Q: What does hybrid DFT (HSE06) give for NaInSe2 (No. 122)?
A: The E_form is -0.95 eV/atom.

Q: What does r²SCAN+rVV10 give for LiH5TeO6 (No. 1)?
A: The E_form is -1.22 eV/atom.

Task: estimate the DFT (r2SCAN) result for SrCaRh4Ge4 (No. 123) (treated as non-magnetic).
Answer: E_form -0.86 eV/atom

Q: What does r²SCAN+rVV10 give for KSbS2 (No. 15)?
A: The E_form is -0.87 eV/atom.

Q: What does DFT (r2SCAN) give for Ca4Y2Mg3Al9 (No. 166) (treated as non-magnetic)?
A: The E_form is -0.34 eV/atom.

Task: estimate the DFT (r2SCAN) result for rubidium nickel tribromide (No. 221).
Answer: E_form -1.17 eV/atom

Q: What does r²SCAN+U give for CrOsO4 (No. 109)?
A: The E_form is -1.72 eV/atom.

Task: estimate the DFT (r2SCAN) result for CaSbO2Cl (No. 57).
Answer: E_form -2.28 eV/atom

Q: What does DFT (r2SCAN) give for FrBa2NpO6 (P-1) (no spin)?
A: The E_form is -2.82 eV/atom.

Task: estimate the DFT (PBE) result for Hf2AsI2 (No. 166).
Answer: E_form -0.83 eV/atom

Q: What does DFT (PBE) give for Sr7Pt3 (No. 186)?
A: The E_form is -0.61 eV/atom.

Q: What does DFT (r2SCAN) give for NaZnBi (No. 129)?
A: The E_form is -0.28 eV/atom.

Q: What does DFT (r2SCAN) give for Ca2GaAs (No. 63)?
A: The E_form is -0.88 eV/atom.

Q: What does DFT (PBE) give for Lu3AlO6 (P21/c)?
A: The E_form is -3.30 eV/atom.

Q: What does DFT (PBE) give for Ti2RuSn (No. 216)?
A: The E_form is -0.36 eV/atom.

Q: What does DFT (r2SCAN) give for RbFe2Pd2As2 (No. 12)?
A: The E_form is -0.33 eV/atom.

Q: What does r²SCAN+rVV10 give for NiTa2Se2S3 (Cmc21)?
A: The E_form is -0.97 eV/atom.

Q: What does DFT (r2SCAN) give for NaScTe2 (P-3m1)?
A: The E_form is -1.33 eV/atom.

Task: estimate the DFT (r2SCAN) result for Fe3Pt (No. 225).
Answer: E_form -0.18 eV/atom

Task: estimate the r²SCAN+D3 result for GdTeBr (Pmmn).
Answer: E_form -1.84 eV/atom

Task: estimate the hybrid DFT (HSE06) result for NaSb2 (No. 12).
Answer: E_form -0.26 eV/atom

Q: What does rev-vdW-DF2 give for HgAs2 (No. 12)?
A: The E_form is 0.04 eV/atom.

Task: estimate the DFT (r2SCAN) result for SrCo3Ga2 (No. 191) (treated as non-magnetic).
Answer: E_form 0.04 eV/atom

Q: What does DFT (r2SCAN) give for LuCuSn (P63mc)?
A: The E_form is -0.60 eV/atom.

Q: What does DFT (r2SCAN) give for Ba4Co2Fe2O11 (No. 166)?
A: The E_form is -2.17 eV/atom.

Task: estimate the DFT (r2SCAN) result for Pb2Nb3O9 (P4/mmm).
Answer: E_form -2.45 eV/atom

Q: What does r²SCAN+rVV10 give for ordered Cs3Sb0.5As0.5 (No. 166)?
A: The E_form is -0.51 eV/atom.

Task: estimate the DFT (r2SCAN) result for Ti6PbBi3 (No. 160).
Answer: E_form -0.19 eV/atom

Q: What does DFT (PBE) give for NiBeB2 (No. 38)?
A: The E_form is -0.03 eV/atom.

Task: estimate the DFT (r2SCAN) result for Sr2MnGe2 (No. 63).
Answer: E_form -0.61 eV/atom

Q: What does r²SCAN+rVV10 give for Na3CeCl7 (No. 186) (treated as non-magnetic)?
A: The E_form is -2.17 eV/atom.

Task: estimate the r²SCAN+rVV10 result for sodium tellurate dihydrate (No. 43).
Answer: E_form -1.36 eV/atom